DFT results

* zinc-blende GeSi, germanium-site strontium (Sr_Ge), in the growth environment that most promotes this defect: r²SCAN with HSE06 band edges (remark: further charges may be stable) formation energy (EF = Eg/2) 4.59 eV
* 4H-silicon carbide, defect pair of silicon-site vanadium and carbon-site chlorine: DFT-r2SCAN (remark: Cl_C–V_Si(+4) may not be converged; at or just beyond a band edge in HSE06) ε(+3/+4) − Ev -0.11 eV
* BeSiP2 (space group I-42d), P on Si's site: r²SCAN with HSE06 band edges ε(0/+1) − Ev 1.81 eV, Ec − ε(0/+1) 0.06 eV
* LiSc2I6 (space group P-1): r²SCAN+rVV10 formation energy per atom -1.4 eV/atom
* Sc₃YSe₆ (space group No. 11), scandium-site zirconium (Zr_Sc), Wyckoff 2e, fractional coordinates (0.71, 0.25, 0.98), defect formation energy minimized over allowed chemical potentials: r²SCAN with HSE06 band edges formation energy (EF = Eg/2) -0.46 eV
* Bi₄Cu₃La₃ (space group No. 220), copper vacancy (V_Cu), in the growth environment that most promotes this defect: r²SCAN+rVV10 with HSE06 band edges charge-state 0 formation energy (EF at the VB maximum) 0.31 eV, charge-state -1 formation energy (EF at the VB maximum) 0.33 eV
* ZnCdO₂ (space group No. 33), cadmium-site lithium (Li_Cd): DFT-HSE06 (remark: further charges may be stable) ε(-1/+1) − Ev 0.21 eV, Ec − ε(-1/+1) 1.39 eV
* wurtzite-stannite SnHgAg₂Se₄(100) surface, top layer Ag (out of AgSe), then Se (out of AgSe) and HgSnSe₂: r²SCAN+rVV10 specific surface energy 0.5 J/m^2